DFT results

ωB97X-D3(BJ) run on the gas-phase ligand exchange WBr5 + TiCl4 → WBr4Cl + TiBrCl3 finished: W-Br distance (reacting bond in the first reactant) = 2.39 Å, W-Br Mayer bond order (reacting bond in the first reactant) = 1.20, Hirshfeld charge on the W in the first reactant = 0.39 e, Ti-Cl distance (reacting bond in the second reactant) = 2.16 Å, Ti-Cl Mayer bond order (reacting bond in the second reactant) = 1.20, Hirshfeld charge on the Ti in the second reactant = 0.42 e
DD-PBE0 on HSE06 geometries run on wurtzite ZnO (space group P63mc), Ir on Zn's site, charge 0, spin 3/2, about C3v symmetry, nucleus: Zn with 4 O at 1.97 Å, 3.31 Å from the atom with the most spin, mean of 3 alike finished: quadrupole coupling eQVzz/h of ⁶⁷Zn = 3.78 MHz, net spin on the atom (in its Voronoi cell) = 0.004 electrons
HSE06 on r2SCAN geometries run on aluminum nitride (space group P6₃mc), Al-site Ti at an a+c mixed threading dislocation (TMD), b = 1/3⟨11-23⟩, line direction [0001], slip plane (11̄00), lowest-energy core found, one defect every 10.0 Å along the line (remark: the same calculation in r2SCAN missed its lab check in Si; may not be converged with the cell's size) finished: binding energy to the dislocation (positive if they attract, charge +1) = 1.00 eV, binding energy to the dislocation (positive if they attract, charge 0) = 1.40 eV, binding energy to the dislocation (positive if they attract, charge -1) = 2.77 eV
transition-state theory on rev-vdW-DF2 on r2SCAN+rVV10 geometries run on one S atom on free-standing monolayer 1H-WSe2 with two Se vacancies, one in each face and as close as they can be (remark: not checked against measurements; bonds of the sheet break open; only between two bound sites, not for getting free; assumes that the spin changes freely; leaving the opening costs more; rough, by a factor of ten or more; no tunnelling) finished: log10 of the rate of crossing the barrier through the sheet in s⁻¹ (from where it lands, 25 °C) = -26.1, log10 of the rate of crossing the barrier through the sheet in s⁻¹ (from where it lands, 400 °C) = -4.5
r²SCAN run on amorphous multicomponent oxide with In, Ga and Zn cations in a mole ratio of 1:3:6, O atom (bonded to 1 Ga and 2 Zn; 2.74 Å from the defect) at interstitial H (charge +1; as a hydroxyl; nearest metals Zn at 2.3 Å, Ga at 2.5 Å, Ga at 2.6 Å, Zn at 2.7 Å and Ga at 3.1 Å) (remark: not checked against measurements; a learned potential made the glass; without the cell's charged background, about 0.2 eV higher per unit of positive charge; with the core hole its sign may differ) finished: initial-state O 1s binding-energy shift (relative to its element's mean in the defect-free film) = -0.11 eV, initial-state O 1s binding-energy shift (relative to the same atom without the defect) = 0.00 eV
harmonic transition-state theory on r2SCAN+rVV10//rev-vdW-DF2 run on reaction MoH2Cp2* → MoHCp2* + H* on Si-terminated tetragonal MoSi2(112) precovered with 4.8 I per nm², simulation cell of 1.65 nm² in the surface plane (remark: the same calculation in rev-vdW-DF2 missed its lab check on clean surfaces' barriers; the surface itself rearranges; the layer rearranges into a higher form than its reference, and a lower one may exist; may be too fast, as any rise to the separated fragments isn't counted) finished: log10 of the forward rate constant in s⁻¹ (200 °C) = 6.3, log10 of the forward rate constant in s⁻¹ (300 °C) = 7.4, log10 of the forward rate constant in s⁻¹ (400 °C) = 8.2
r²SCAN run on non-crystalline Ga-Zn oxide of metal composition Ga:Zn = 2:1, O atom (bonded to 1 Ga and 2 Zn; to 2 Ga and 2 Zn without the defect; 2.13 Å from the defect) at an O vacancy (charge 0; the missing O was bonded to 2 Ga and 2 Zn; nearest metals Zn at 2.1 Å, Ga at 2.2 Å, Ga at 2.2 Å, Zn at 2.3 Å and Ga at 3.5 Å) (remark: not checked against measurements; a learned potential made the glass; with the core hole its sign may differ) finished: initial-state O 1s binding-energy shift (relative to its element's mean in the defect-free film) = -0.18 eV, initial-state O 1s binding-energy shift (relative to the same atom without the defect) = 0.40 eV
r2SCAN+rVV10//rev-vdW-DF2 run on the reaction Hf(MeCp)(NH3)* → Hf(NH3)* + (MeCp)* on Hf/N-terminated HfN(100) (remark: this method puts whole depositions too far uphill) finished: reaction energy (each species adsorbed separately) = 0.67 eV
DD-PBE0 on HSE06 geometries run on α-alumina (space group R3̄c), aluminum-site rhodium, spin-1 center in the -2 charge state, symmetry close to C3 finished: net spin on all the Al atoms = 0.00 electrons, net spin on all the O atoms = 0.35 electrons, net spin on all the Rh atoms = 1.65 electrons
rev-vdW-DF2 run on bare rutile TiO2(110), ordered monolayer of the phosphonic acid C12H24F3O3P (R-PO(OH)2 → RPO3H* + H*, R = 12,12,12-trifluorododecyl, H* on a surface anion), 3.92 molecules per nm², 3 per cell (remark: this kind of calculation missed its lab check; sensitive to the slab's thickness; not every molecule is bonded to the surface; protons moved, so the layer isn't quite the equation's product) finished: monolayer thickness (from the uncoated surface's top atom to the molecules', not counting H) = 14.9 Å
r2SCAN with semicore states run on non-crystalline In-Zn oxide of metal composition In:Zn = 1:3, In atom (bonded to 6 O at 2.12 to 2.37 Å), undefected host, quenched structure no. 5 (remark: such values missed their lab check, which had only other elements; a learned potential made the glass) finished: quadrupole coupling C_Q of ¹¹⁵In = 144 MHz
DD-PBE0 on HSE06 geometries run on 4H-silicon carbide, carbon-site fluorine next to carbon-site phosphorus, 4H polytype, charge +1, spin 1/2, on the quasi-cubic site of C and the quasi-cubic site of C, about C1 symmetry, nucleus: Si with 4 C at 1.87 to 1.90 Å, 2.98 Å from the atom with the most spin (remark: the isotropic part lacks core polarization) finished: isotropic ²⁹Si hyperfine coupling a = -22.9 MHz, axial ²⁹Si hyperfine coupling b (A∥ = a + 2b) = -1.06 MHz
r2SCAN-D4//ωB97X-D3(BJ) run on Sc(N(CH₃)₂)3(g) + CH₃OH(g) → Sc(N(CH₃)₂)2(CH₃O)(g) + HN(CH₃)₂(g) (remark: the same calculation in ωB97M-V missed its lab check on transition metals' reaction enthalpies) finished: reaction enthalpy at 298 K = -80.9 kJ/mol
r²SCAN run on carbon (space group Fd3̄m), Co_C at the 90° Shockley partial, Burgers vector 1/6⟨112⟩, line along ⟨110⟩, glide plane (111), core structure: glide set, with the double-period reconstruction, one defect per 10.1 Å of line finished: distance from Co to its nearest atom (in the bulk, charge 0) = 1.73 Å, Löwdin charge of Co (in the bulk, charge 0) = 0.88 e, Hirshfeld moment of Co (in the bulk, charge 0) = 0.50 μB, relaxation volume (in the bulk, charge 0) = 7.9 Å³
PBEsol ΔSCF on r2SCAN+rVV10 geometries run on monoclinic ZrO₂(001) hydroxylated to 7.5 bridged OH groups/nm², surface O atom (bonded to 2 Zr, and to Ta of the adsorbate; level with the adsorbate-free surface's top heavy atom; one of 2 alike) beside the adsorbed product of the step O-H* + Ta(NMe2)5 → O-Ta(NMe2)4* + HNMe2, adsorbed at an areal density of 0.93/nm² (remark: its lab check passed, but had no case like this; the product may have lower forms) finished: core-level O 1s binding energy (from the vacuum level of the adsorbate-free surface, calibrated to one measured line) = 534.86 eV, core-level O 1s binding-energy shift (relative to the substrate's own line) = -0.27 eV
RPBE at r2SCAN's lattice run on cubic Y2O3 (space group Ia-3), N on O's site next to Si on Y's site, charge -2, C1 symmetry, local vibrational mode: the 2nd highest of 3, mainly a stretch of O-Si (remark: its lab check passed, but had no case like this) finished: harmonic wavenumber = 687 cm-1